cubic tungsten [Im-3m, no. 229], Ge_W at a ⟨100⟩-type edge dislocation, slip vector ⟨100⟩ on (011), line sense along ⟨011⟩, one defect per 8.9 Å of dislocation length / DFT-PBEsol (remark: the same calculation in r2SCAN missed its lab check) / segregation energy to the dislocation, sign chosen so that positive means attraction: 2.06 eV